First-principles data

HSE06-D3(BJ)//r2SCAN+rVV10 predicts that the reaction O-[C4H12NSi]* + Ru(EtCp)2 → O-Ru(EtCp)* + [C4H12NSi]EtCp (Ru(EtCp)2 = bis(ethylcyclopentadienyl)ruthenium) at a full inhibitor layer of bis(dimethylamino)dimethylsilane (bound by SiMe2(NMe2)2 + H* → SiC4H12N* + C2H7N; 1.8 per nm²), less one molecule per cell, on amorphous Al₂O₃ surface bearing 7.2 OH groups per nm² (simulation cell cross-section 1.11 nm²) (remark: not checked against measurements; a higher saddle may lie on the way; from a constrained structure, not a true saddle; one patch of a glass that a learned potential made; the slab has a lower form) has a transition-state energy relative to the separated reactants of 3.30 eV and an ETS − EIS, with the adsorbed state as initial state (IS) of 4.58 eV.
HSE06 predicts that interstitial H in amorphous InGaZnO4 (cooled at 3 K/ps) (168-atom sample no. 3) (remark: a learned potential made the glass; not checked against measurements; the RPA puts such levels lower in energy) has a charge transition level ε(+1/-1) below the CBM using the lowest-energy site of each charge state (-1 state restricted to the hydride) of -0.90 eV and an Ec − E(+1/-1), lowest-energy site for each charge state of -0.55 eV.
r2SCAN+rVV10 predicts that a same-plane pair of adjacent selenium vacancies in an isolated GaSe monolayer (remark: not checked against measurements) has a complex binding energy (neutral defects, positive means attraction) of 0.20 eV.
r2SCAN+rVV10//rev-vdW-DF2 gives CH₃C(C)(CH₂)NH₂* → CH₃C(CH₂)NH₂* + C* on Co(0001) (remark: the same calculation in rev-vdW-DF2 missed its lab check) an activation energy from the adsorbed reactant of 0.75 eV.
DD-PBE0 on HSE06 geometries gives an oxygen–oxygen defect pair (Oᵢ–O_C) in 4H-carborundum (4H polytype, charge +1, spin 1/2, on the hexagonal site of C, about Cs symmetry, nucleus: O with 1 C at 1.43 Å and 1 Si at 1.59 Å, part of the defect, 2.39 Å from the atom with the most spin) (remark: this charge is never the stable one) an isotropic part of the ¹⁷O hyperfine tensor of -32.0 MHz, an axial component of the ¹⁷O hyperfine tensor, (A∥ − A_iso)/2 of -3.35 MHz, a ¹⁷O NQCC of -8.22 MHz and an atomic spin population (Voronoi partitioning) of 0.029 electrons.
harmonic transition-state theory on RPBE//rev-vdW-DF2 predicts that SiCl₃CH₃* → SiCl₂CH₃* + Cl* on Co/Si-terminated CoSi(100) (remark: an adsorbed state has a lower form, perhaps behind a barrier; DFT didn't follow the whole path; the reactant is unbound in this method, so this means little) has a log10(kf/s⁻¹) at 200 °C of 6.3, a log10(kf/s⁻¹) at 300 °C of 7.4 and a log10(kf/s⁻¹) at 400 °C of 8.1.
r2SCAN+rVV10 predicts that a free-standing (011) film of 8 cation layers cut from polar orthorhombic (Pca21) ZrO2 (polar axis c, with 4 H2O taken up on each face per 38 Å² cell) (remark: not checked against measurements; some molecules are loosely bound and turn easily; sensitive to the arrangement of H; the k-mesh can miss a band edge) has an Eea relative to the bulk conduction-band edge (positively polarised face) of 1.47 eV and a χ (bulk CBM, P⁻ surface) of 2.34 eV.
r2SCAN+rVV10 gives 1-dimethylamino-2-methyl-2-propanol adsorbed on α-cristobalite SiO2(101) with 4.9 single silanols per nm² (molecularly adsorbed at 0.61 per nm²) a smallest H-acceptor separation among surface-donated O-H···N hydrogen bonds of 1.52 angstrom, a largest change in C-O bond length on adsorption of 0.022 angstrom, a largest change in O-H bond length on adsorption of 0.019 angstrom and a largest change in C-N bond length on adsorption of 0.015 angstrom.
r²SCAN gives a boron–boron defect pair (B_C–B_C) in carbon in #227 (most stable configuration of each charge state) a minimum eigenvalue of the elastic dipole tensor P(q = -1), electron chemical potential at the VBM (positive for a defect that expands the host) of 6.8 eV, an elastic dipole P_mid (intermediate eigenvalue, positive for outward expansion of the crystal), charge -1, EF = VBM of 12.8 eV and a largest principal value of the elastic dipole tensor in charge state -1 with the Fermi level at the VBM (positive for lattice expansion) of 12.8 eV.
optB88-vdW//rev-vdW-DF2 predicts that cyclo[C(CH₂CH₃)(SiCl₃)CHCHCHCH]* dissociation to (EtCp)* and SiCl₃* over Si-terminated IrSi(011) (indexed with b < a < c) (remark: not checked against measurements) has a reaction energy for separately adsorbed reactants and products of -0.86 eV.
r2SCAN ΔSCF gives O on P's site in zinc-blende GaP in F-43m (charge +1, atom: P with 4 Ga at 2.30 to 2.39 Å, 4.2 Å from the defect) (remark: such values missed their lab check, which had only other elements) a ΔBE(P 2p) vs. defect-free bulk of 0.45 eV, an initial-state P 2p binding-energy shift with respect to the pristine crystal of 0.46 eV and a final-state contribution to the P 2p core-level shift relative to the perfect crystal of -0.01 eV.
r2SCAN on r2SCAN+rVV10 geometries gives a surface Ni atom (bonded to 4 Si, and to C of the adsorbate; level with the adsorbate-free surface's top heavy atom) beside reacted CF2 (split into CF (on Ni and Si) and F (on Si)) on clean NiSi(010) (Pnma setting, b the shortest axis) (adsorbed at an areal density of 0.89/nm²) (remark: the thin slab distorts; the surface is metastable, as it has a lower form; other products may be lower) a Ni Bader charge (ground state) of -0.35 e and a Bader charge on Ni in the core-hole state, including the charge of the hole of -0.01 e.
r2SCAN+rVV10 predicts that the etch reaction HfF4(s) + 2 PMe3(g) → HfF4(PMe3)2(g) of HfF₄ (bulk) in C2/c has an overall reaction energy per atom removed of 0.95 eV.
transition-state theory on r2SCAN+rVV10 gives the reaction [C5H13O2Si]* + Ru(EtCp)2 → EtCp* + [C5H13O2Si]Ru(EtCp)* (Ru(EtCp)2 = bis(ethylcyclopentadienyl)ruthenium) at a full inhibitor layer of trimethoxy(propyl)silane (bound by Si(nPr)(OMe)3 → SiC5H13O2* + CH2O* + ½ H2; 2.0 per nm²) on bare Mo(110) (1.54 nm² cell, gas at 10 Pa) (remark: not checked against measurements; from a constrained structure, not a true saddle; the final products' energy is unknown; with estimated vibrations) a lg(r_net / s⁻¹) per site, competing pathways excluded, T = 150 °C of -38.2, a lg(r_net / s⁻¹) per site, competing pathways excluded, T = 250 °C of -31.2 and a lg(r_net / s⁻¹) per site, competing pathways excluded, T = 350 °C of -26.4.
harmonic transition-state theory on r2SCAN+rVV10//rev-vdW-DF2 gives the surface reaction CH₂C* + O* ⟶ CHC* + OH* on the Ru(10-15) slab (remark: the same calculation in rev-vdW-DF2 missed its lab check on barriers) a log10 k_fwd (s⁻¹ per site, unit coverages) at 200 °C of -2.3, a log10 k_fwd (s⁻¹ per site, unit coverages) at 300 °C of 0.5, a log10 k_fwd (s⁻¹ per site, unit coverages) at 400 °C of 2.4 and a log10 of the reverse rate constant in s⁻¹ at 300 °C, per site at unit coverages of -0.9.
binary-encounter-Bethe (BEB) theory on Hartree-Fock orbitals with an ωB97M-V threshold gives gaseous PO (name: phosphorus monoxide) (remark: not checked against measurements) a peak electron-impact total ionization cross section (TICS) of 4.50 Å² and a peak position of the electron-impact ionization cross section of 76 eV.